When SrCF [C2/m] is calculated with PET-MAD-S 1.6 (machine-learned potential), the bulk modulus is 58 GPa. When Li2Sc2SiS6 [Cc] is calculated with PBEsol, the formation energy is -1.41 eV per atom. When Zr2VS4Se2 [P3m1] (P = 6 GPa) is calculated with rev-vdW-DF2, the computed band gap is 0.00 eV. When Zr3MoCN3 [P4/mmm] is calculated with MS-PBEl, the volume is 11.8 Å³ per atom. We ran HISS+SOC on Hf2WAl2Ga [C2/m] (strained +6.75% in shear between [001] and [010]) and found that its computed band gap is 0.00 eV. When Be8HfSc3 [Fmmm] is calculated with PBEsol, the volume is 13.3 Å³ per atom. We ran PET-OMat-S (machine-learned potential) on Ti3NbRu2 [P4/mmm] (in the unit cell of Ti3NbCo2) and found that its bulk modulus is 222 GPa. When CaLaPd2Pb2 [P-3m1] is calculated with HISS, the volume is 24.3 Å³ per atom.